DFT results

HSE06-D3(BJ)//r2SCAN+rVV10 predicts that the reaction MoO2Br* + H2 → MoHO2* + HBr on AlN(0001) surface (3/4 ML NH2 + 1/4 ML NH3 atop Al) bearing N-MoO2Br* formed from N-H* and MoO2Br2 with release of HBr (surface cell area 1.00 nm²) (remark: not checked against measurements; an unconfirmed saddle; the polar slab has an unscreened field; the precursor's own reaction is doubtful) has a surface reaction barrier starting from the adsorbed state of 1.41 eV and a TS energy relative to separated reactants of 1.31 eV. transition-state theory on rev-vdW-DF2//r2SCAN+rVV10 predicts that the reaction Ru(EtCp)2 → C14H17Ru* + H* (by C-H scission; Ru(EtCp)2 = bis(ethylcyclopentadienyl)ruthenium) at a full inhibitor layer of aniline (bound by aniline + OH* → C6H6N* + H2O; 2.7 per nm²), less one molecule per cell, on a-MoO3 with 4.1 OH/nm² (Mo native oxide model) (10 Pa gas pressure, 1.46 nm² cell) (remark: not checked against measurements; from a constrained structure, not a true saddle; its electronic state is in doubt; one patch of a glass that a learned potential made; with estimated vibrations) has a log10 of the rate constant from the adsorbed state in s⁻¹ at 250 °C of 1.7. HSE06-D3(BJ)//r2SCAN+rVV10 gives the reaction Ge-H* + MoCl5 → Ge-Cl* + MoHCl4 on dimerized Ge(100)-(2×1) surface saturated with one H atom per dimer atom (surface cell area 1.28 nm²) (remark: r2SCAN+rVV10 missed its lab check on barriers; a lower path may exist; an electron probably moves on adsorption; its electronic state is in doubt) a surface reaction barrier starting from the adsorbed state of 0.52 eV. transition-state theory on r2SCAN+rVV10 predicts that the reaction O-H* + MoCl5 → O-MoCl4* + HCl at a full inhibitor layer of (dimethylamino)dimethyl(octyl)silane (bound by SiMe2(nOct)(NMe2) + H* → SiC10H23* + C2H7N; 2.8 per nm²) on a-SiO2 with a surface OH coverage of 4.1 per nm² (10 Pa gas pressure, 1.45 nm² cell) (remark: not checked against measurements; a higher saddle may lie on the way; an unconfirmed saddle; one patch of a glass that a learned potential made; the slab has a lower form; with estimated vibrations) has a log10 A (s⁻¹), reaction from the adsorbed state, 400 °C of 12.2 and a log10 of the rate constant from the adsorbed state in s⁻¹ at 400 °C of -12.2. r2SCAN+rVV10 gives the reaction [C4H7O2]* + Ru(EtCp)2 → EtCp* + [C4H7O2]Ru(EtCp)* (Ru(EtCp)2 = bis(ethylcyclopentadienyl)ruthenium) at a full inhibitor layer of butanoic acid (bound by nPrCOOH → C4H7O2* + ½ H2; 6.1 per nm²) on bare (111) face of copper (surface cell area 1.48 nm²) (remark: not checked against measurements; a surface atom is drawn up, over an unknown barrier; from a constrained structure, not a true saddle) a TS energy relative to separated reactants of 7.07 eV and a surface reaction barrier starting from the adsorbed state of 7.59 eV. transition-state theory on HSE06-D3(BJ)//r2SCAN+rVV10 (no better than guessing on published processes) predicts that the initial uptake of bis(acetylacetonato)dicarbonylruthenium with no inhibitor on hydrogen-terminated silicon (100) (2×1, one hydrogen per dimer atom) compared to amorphous SiO2 with 4.1 OH groups per square nanometer (precursor gas at 10 Pa) (remark: r2SCAN+rVV10 missed its lab check on sticking probabilities; first steps on ideal surfaces, not a film's selectivity; one patch of a glass that a learned potential made; the limits are for a further step that takes 1 s or no time; the slab has a lower form; this approach missed its lab check on selectivity; uptake on H-terminated Si may be too low; uptake on SiO2 is rough) has a lower limit of the log10 uptake rate ratio (H-terminated Si/SiO2) at 150 °C of -13.1 and a log10 uptake rate ratio (H-terminated Si/SiO2, 150 °C, upper bound) of -6.2. ωB97M-V//r2SCAN+rVV10 gives the reaction N-H* + Mo(PhEt)2 → N-Mo(PhEt)(PhEt·H)* (Mo(PhEt)2 = bis(ethylbenzene)molybdenum) on amorphous Si3N4 with F and NH surface densities of 4.3 and 4.3 nm⁻², respectively (surface cell area 1.16 nm²) (remark: not checked against measurements; a structure isn't fully relaxed; its edge-sharing tetrahedra may be unusually reactive; one patch of a glass that a learned potential made; the slab has a lower form) a ΔE, separated reactants → adsorbed products of 0.33 eV. transition-state theory on optB88-vdW//r2SCAN+rVV10 predicts that the reaction [C2F3O2]* + HfCl4 → Cl* + [C2F3O2]HfCl3* at a full inhibitor layer of CF3COOH (bound by CF3COOH → C2O2F3* + ½ H2; 6.3 per nm²) on bare Ru(0001) (1.57 nm² cell, gas at 10 Pa) (remark: not checked against measurements; from a constrained structure, not a true saddle; the top may be a constrained point on the way into the layer; with estimated vibrations) has a log10 of the rate constant from the adsorbed state in s⁻¹ at 250 °C of -10.3, a decadic logarithm of the reverse reaction rate constant, k in s⁻¹, at 250 °C of -10.1 and a log10 of the probability of reaction per gas-surface collision at 250 °C of -23.5. transition-state theory on r2SCAN+rVV10 predicts that the reaction Mo(CO)6 → Mo(CO)5* + CO* at a full inhibitor layer of N,N-dimethylaniline (bound by PhNMe2 → C8H10N* + ½ H2; 2.0 per nm²) on bare (110) face of molybdenum (10 Pa gas pressure, 1.54 nm² cell) (remark: not checked against measurements; from a constrained structure, not a true saddle; other bonds change too; with estimated vibrations) has a decadic logarithm of the reverse reaction rate constant, k in s⁻¹, at 250 °C of -7.2. transition-state theory on ωB97M-V//r2SCAN+rVV10 predicts that the reaction Ru(cymene)(chd·H)* + H2 → RuH(cymene)* + chd·H2 on hydroxylated monoclinic ZrO2(-111), with 4.5 bridging OH per nm², carrying the product of O-H* + Ru(cymene)(chd) → O-Ru(cymene)(chd·H)* (10 Pa gas pressure, 1.33 nm² cell) (remark: not checked against measurements; a lower path may exist) has a log10(r_net / s⁻¹) per site at 150 °C, competing reactions neglected of -8.9, a log10(r_net / s⁻¹) per site at 250 °C, competing reactions neglected of -6.1, a log10(r_net / s⁻¹) per site at 350 °C, competing reactions neglected of -4.4 and a log10(r_net / s⁻¹) per site at 450 °C, competing reactions neglected of -3.3. transition-state theory on optB88-vdW//r2SCAN+rVV10 predicts that the reaction O-H* + ZrCl4 → O-ZrCl3* + HCl at a full inhibitor layer of butanethiol (bound by BuSH + OH* → C4H9S* + H2O; 3.3 per nm²) on a-HfO2 with a surface OH coverage of 6.7 per nm² (10 Pa gas pressure, 1.19 nm² cell) (remark: not checked against measurements; from a constrained structure, not a true saddle; one patch of a glass that a learned potential made; the separated products may be too high; with estimated vibrations) has a log10(r_net / s⁻¹) per site at 150 °C, competing reactions neglected of 3.6, a log10(r_net / s⁻¹) per site at 250 °C, competing reactions neglected of 4.1 and a log10(r_net / s⁻¹) per site at 350 °C, competing reactions neglected of 3.9. transition-state theory on rev-vdW-DF2//r2SCAN+rVV10 predicts that the reaction C6H11O* + H2O → C6H12O + OH* at a full inhibitor layer of 3-hexyne (bound by hexyne + H* → C6H11*; 2.8 per nm²) on wz-CoO(0001) with 5.7 bridging OH nm⁻², as a model of the native oxide on cobalt (10 Pa gas pressure, 1.40 nm² cell) (remark: r2SCAN+rVV10 missed its lab check on layers' densities and losses; a higher saddle may lie on the way; includes a rearrangement of the surface; the top comes before the co-reactant splits; this method nearly closes the oxide's gap) has a log10(r_net / s⁻¹) per site at 150 °C, competing reactions neglected of -7.3, a log10(r_net / s⁻¹) per site at 250 °C, competing reactions neglected of -5.8, a log10(r_net / s⁻¹) per site at 350 °C, competing reactions neglected of -4.7 and a log10(r_net / s⁻¹) per site at 450 °C, competing reactions neglected of -4.0.